{"compound": "2-atom Mg cluster on CH₃-terminated Si(111), with one CH₃ per top-layer Si atom", "system": "most favorable adsorption geometry found, cluster unreacted with the surface", "method": "DFT (PBEsol)", "remark": "the same calculation in r2SCAN+rVV10 missed its lab check", "Eb/n relative to isolated adatoms (positive = attractive) [eV]": 0.09, "binding energy of one atom to the rest of the adsorbed cluster, relative to an isolated adatom (positive if bound) [eV]": 0.18, "energy per atom above the bulk-metal reference [eV]": 1.57, "Eb = (E_slab + n E_atom − E_cluster/slab)/n [eV]": 0.15}
{"compound": "cluster of 2 Ni atoms on a MoTe₂ monolayer", "system": "most favorable adsorption geometry found, cluster unreacted with the surface", "method": "HSE06+D3(BJ)//r2SCAN+rVV10", "remark": "the same calculation in r2SCAN+rVV10 missed its lab check; an atom lies within the surface; rests on an intact structure that is metastable against reacting with the surface; the flat form isn't level", "Eb/n relative to isolated adatoms (positive = attractive) [eV]": -0.43, "binding energy of one atom to the rest of the adsorbed cluster, relative to an isolated adatom (positive if bound) [eV]": -0.87, "Eb = (E_slab + n E_atom − E_cluster/slab)/n [eV]": 2.73}
{"compound": "cluster of 2 Zn atoms on Ag(111)", "system": "most favorable adsorption geometry found, cluster unreacted with the surface", "method": "DFT (PBEsol)", "remark": "the same calculation in r2SCAN+rVV10 missed its lab check", "Eb/n relative to isolated adatoms (positive = attractive) [eV]": 0.02, "binding energy of one atom to the rest of the adsorbed cluster, relative to an isolated adatom (positive if bound) [eV]": 0.04, "energy per atom above the bulk-metal reference [eV]": 0.46, "Eb = (E_slab + n E_atom − E_cluster/slab)/n [eV]": 1.13}
{"compound": "a 4-atom Pd cluster on bare RuO2(110)", "system": "lowest form found, unreacted with the surface", "method": "RPBE", "remark": "the same calculation in r2SCAN+rVV10 missed its lab check; the slab's magnetism may be an artefact", "Eb/n relative to isolated adatoms (positive = attractive) [eV]": 0.51, "binding energy of one atom to the rest of the adsorbed cluster, relative to an isolated adatom (positive if bound) [eV]": 1.03, "Eb = (E_slab + n E_atom − E_cluster/slab)/n [eV]": 2.13, "energy to split into supported clusters of 2 and 2 atoms [eV]": 1.17}
{"compound": "a 5-atom Re cluster on bare θ-TaN(0001), ending in Ta", "system": "lowest form found, unreacted with the surface", "method": "r2SCAN+rVV10", "remark": "this method missed its lab check; a larger cell may hold a lower, longer shape; the program warned about an electronic state; the slab's magnetism may be an artefact", "Eb/n relative to isolated adatoms (positive = attractive) [eV]": 0.17, "binding energy of one atom to the rest of the adsorbed cluster, relative to an isolated adatom (positive if bound) [eV]": 0.15, "energy per atom above the bulk-metal reference [eV]": 0.84, "Eb = (E_slab + n E_atom − E_cluster/slab)/n [eV]": 7.12, "energy to split into supported clusters of 3 and 2 atoms [eV]": 0.78}
{"compound": "2-atom Mn cluster on hydroxylated monoclinic HfO₂(1̄11), with 2.3 terminal OH and 2.3 bridging OH per nm²", "system": "most favorable adsorption geometry found, cluster unreacted with the surface", "method": "r2SCAN+rVV10", "remark": "this method missed its lab check; may include a change of the surface itself", "Eb/n relative to isolated adatoms (positive = attractive) [eV]": 0.51, "binding energy of one atom to the rest of the adsorbed cluster, relative to an isolated adatom (positive if bound) [eV]": 1.01, "Eb = (E_slab + n E_atom − E_cluster/slab)/n [eV]": 1.87}
{"compound": "Mg_4/ZnO(101̄0) (wurtzite, bare surface)", "system": "most favorable adsorption geometry found, cluster unreacted with the surface", "method": "r2SCAN+rVV10", "remark": "this method missed its lab check; rests on an intact structure that is metastable against reacting with the surface; the flat form isn't level", "Eb/n relative to isolated adatoms (positive = attractive) [eV]": -0.13, "energy per atom above the bulk-metal reference [eV]": -0.09, "Eb = (E_slab + n E_atom − E_cluster/slab)/n [eV]": 1.91, "energy to split into supported clusters of 2 and 2 atoms [eV]": -0.87}
{"compound": "molybdenum cluster (n = 2) on a bare monoclinic-phase ZrO₂(1̄11) substrate", "system": "most favorable adsorption geometry found, cluster unreacted with the surface", "method": "rev-vdW-DF2", "remark": "the same calculation in r2SCAN+rVV10 missed its lab check; rests on an intact structure that is metastable against reacting with the surface", "Eb/n relative to isolated adatoms (positive = attractive) [eV]": 1.69, "binding energy of one atom to the rest of the adsorbed cluster, relative to an isolated adatom (positive if bound) [eV]": 3.38}
{"compound": "Pt_2 cluster on the clean InP(110) surface", "system": "lowest-energy configuration found, surface reaction allowed", "method": "rev-vdW-DF2", "remark": "the same calculation in r2SCAN+rVV10 missed its lab check; an atom lies within the surface; may include a change of the surface itself; it reacts with the surface, and a lower structure may well be missing", "Eb/n relative to isolated adatoms (positive = attractive) [eV]": -0.03}
{"compound": "cluster of 4 Nb atoms on Mo(110)", "system": "most favorable adsorption geometry found, cluster unreacted with the surface", "method": "RPBE", "remark": "the same calculation in r2SCAN+rVV10 missed its lab check", "Eb/n relative to isolated adatoms (positive = attractive) [eV]": 0.51, "binding energy of one atom to the rest of the adsorbed cluster, relative to an isolated adatom (positive if bound) [eV]": 0.88, "energy per atom above the bulk-metal reference [eV]": 0.18, "Eb = (E_slab + n E_atom − E_cluster/slab)/n [eV]": 6.21, "energy to split into supported clusters of 2 and 2 atoms [eV]": 1.00}
{"compound": "a 3-atom Nb cluster on bare NiSi(010), in the setting Pnma, whose b is the shortest axis", "system": "lowest form found, including any reaction with the surface", "method": "r2SCAN+rVV10", "remark": "this method missed its lab check; may include a change of the surface itself; it reacts with the surface, and a lower structure may well be missing; the thin slab distorts; the surface is metastable, as it has a lower form", "Eb/n relative to isolated adatoms (positive = attractive) [eV]": 0.39, "energy per atom above the bulk-metal reference [eV]": -0.23, "Eb = (E_slab + n E_atom − E_cluster/slab)/n [eV]": 6.99}
{"compound": "cluster of 6 Sn atoms on adsorbate-free Ge(100) in the p(2×2) buckled-dimer reconstruction", "system": "most favorable adsorption geometry found, cluster unreacted with the surface", "method": "r2SCAN+rVV10", "remark": "this method missed its lab check; a larger cell may hold a lower, longer shape; rests on an intact structure that is metastable against reacting with the surface; the flat form isn't level", "Eb/n relative to isolated adatoms (positive = attractive) [eV]": 0.35, "binding energy of one atom to the rest of the adsorbed cluster, relative to an isolated adatom (positive if bound) [eV]": 0.27, "Eb = (E_slab + n E_atom − E_cluster/slab)/n [eV]": 3.54, "energy to split into supported clusters of 4 and 2 atoms [eV]": -0.10, "energy to split into supported clusters of 3 and 3 atoms [eV]": -0.17}
{"compound": "cluster of 3 Mn atoms on Ir(111)", "system": "most favorable adsorption geometry found, cluster unreacted with the surface", "method": "RPBE", "remark": "the same calculation in r2SCAN+rVV10 missed its lab check", "Eb/n relative to isolated adatoms (positive = attractive) [eV]": 0.05, "binding energy of one atom to the rest of the adsorbed cluster, relative to an isolated adatom (positive if bound) [eV]": 0.17, "Eb = (E_slab + n E_atom − E_cluster/slab)/n [eV]": 3.34}
{"compound": "a 5-atom Bi cluster on bare TiC(100)", "system": "lowest form found, unreacted with the surface", "method": "r2SCAN+rVV10", "remark": "this method missed its lab check; a larger cell may hold a lower, longer shape", "Eb/n relative to isolated adatoms (positive = attractive) [eV]": 0.55, "binding energy of one atom to the rest of the adsorbed cluster, relative to an isolated adatom (positive if bound) [eV]": 0.49, "Eb = (E_slab + n E_atom − E_cluster/slab)/n [eV]": 2.82, "energy to split into supported clusters of 3 and 2 atoms [eV]": 0.07}
{"compound": "3-atom Bi cluster on a free-standing MoS₂ monolayer with 1/16 of the top-layer S atoms removed", "system": "most favorable adsorption geometry found, cluster unreacted with the surface", "method": "rev-vdW-DF2", "remark": "the same calculation in r2SCAN+rVV10 missed its lab check; each separated part has a vacancy of its own", "Eb/n relative to isolated adatoms (positive = attractive) [eV]": -0.82, "binding energy of one atom to the rest of the adsorbed cluster, relative to an isolated adatom (positive if bound) [eV]": -0.64}
{"compound": "Ta_2 cluster on the clean NiAl(110) surface", "system": "most favorable adsorption geometry found, cluster unreacted with the surface", "method": "r2SCAN+rVV10", "remark": "this method missed its lab check", "Eb/n relative to isolated adatoms (positive = attractive) [eV]": 0.40, "binding energy of one atom to the rest of the adsorbed cluster, relative to an isolated adatom (positive if bound) [eV]": 0.79, "energy per atom above the bulk-metal reference [eV]": 2.61, "Eb = (E_slab + n E_atom − E_cluster/slab)/n [eV]": 5.70}
{"compound": "Sb 6-atom cluster supported on TiN(111) with a complete NH layer occupying the next layer of N sites", "system": "most favorable adsorption geometry found, cluster unreacted with the surface", "method": "r2SCAN+rVV10", "remark": "this method missed its lab check; the intact adatom is only metastable; an idealized termination", "Eb/n relative to isolated adatoms (positive = attractive) [eV]": 1.85, "binding energy of one atom to the rest of the adsorbed cluster, relative to an isolated adatom (positive if bound) [eV]": 1.95}
{"compound": "a 4-atom Ti cluster on β-Si3N4(10-10) with 4.5 NH2 and 4.5 NH per nm²", "system": "lowest form found, unreacted with the surface", "method": "DFT (PBEsol)", "remark": "the same calculation in r2SCAN+rVV10 missed its lab check; may include a change of the surface itself; rests on an intact structure that is metastable against reacting with the surface; the flat form isn't level", "Eb/n relative to isolated adatoms (positive = attractive) [eV]": 1.89, "binding energy of one atom to the rest of the adsorbed cluster, relative to an isolated adatom (positive if bound) [eV]": 2.53, "energy per atom above the bulk-metal reference [eV]": 2.11, "Eb = (E_slab + n E_atom − E_cluster/slab)/n [eV]": 3.72, "energy to split into supported clusters of 2 and 2 atoms [eV]": 2.38}
{"compound": "Co_2/α-MoO₃(010) (clean surface)", "system": "most favorable adsorption geometry found, cluster unreacted with the surface", "method": "rev-vdW-DF2", "remark": "the same calculation in r2SCAN+rVV10 missed its lab check; an atom lies within the surface; may include a change of the surface itself; includes the cost of raising sunken adatoms to the surface; a cluster changed between flat and heaped in this method; the flat form isn't level", "Eb/n relative to isolated adatoms (positive = attractive) [eV]": -0.46, "binding energy of one atom to the rest of the adsorbed cluster, relative to an isolated adatom (positive if bound) [eV]": -0.93}
{"compound": "cluster of 3 Rh atoms on Al(111)", "system": "lowest-energy configuration found, surface reaction allowed", "method": "r2SCAN+rVV10", "remark": "this method missed its lab check; it reacts with the surface, and a lower structure may well be missing", "Eb/n relative to isolated adatoms (positive = attractive) [eV]": 0.63}
{"compound": "Ru_2/α-Al₂O₃(0001) (fluorinated surface, 15.3 bridging F nm⁻²)", "system": "most favorable adsorption geometry found, cluster unreacted with the surface", "method": "rev-vdW-DF2", "remark": "the same calculation in r2SCAN+rVV10 missed its lab check", "Eb/n relative to isolated adatoms (positive = attractive) [eV]": 1.96, "binding energy of one atom to the rest of the adsorbed cluster, relative to an isolated adatom (positive if bound) [eV]": 3.93, "energy per atom above the bulk-metal reference [eV]": 5.07, "Eb = (E_slab + n E_atom − E_cluster/slab)/n [eV]": 2.09}
{"compound": "1T-PtSe₂-monolayer-supported Bi6 cluster", "system": "most favorable adsorption geometry found, cluster unreacted with the surface", "method": "HSE06+D3(BJ)//r2SCAN+rVV10", "remark": "the same calculation in r2SCAN+rVV10 missed its lab check", "Eb/n relative to isolated adatoms (positive = attractive) [eV]": 1.55, "Eb = (E_slab + n E_atom − E_cluster/slab)/n [eV]": 2.40, "energy to split into supported clusters of 4 and 2 atoms [eV]": 1.28}
{"compound": "Fe_3 cluster on the clean RuAl(110) surface", "system": "most favorable adsorption geometry found, cluster unreacted with the surface", "method": "r2SCAN+rVV10", "remark": "this method missed its lab check; the program warned about an electronic state; the slab's magnetism may be an artefact", "Eb/n relative to isolated adatoms (positive = attractive) [eV]": 0.09, "binding energy of one atom to the rest of the adsorbed cluster, relative to an isolated adatom (positive if bound) [eV]": 0.13, "energy per atom above the bulk-metal reference [eV]": 0.63, "Eb = (E_slab + n E_atom − E_cluster/slab)/n [eV]": 4.25}
{"compound": "Al_2 cluster on the clean GaN(101̄0) surface", "system": "most favorable adsorption geometry found, cluster unreacted with the surface", "method": "DFT (PBEsol)", "remark": "the same calculation in r2SCAN+rVV10 missed its lab check; the intact adatom is only metastable", "Eb/n relative to isolated adatoms (positive = attractive) [eV]": 0.40, "binding energy of one atom to the rest of the adsorbed cluster, relative to an isolated adatom (positive if bound) [eV]": 0.81}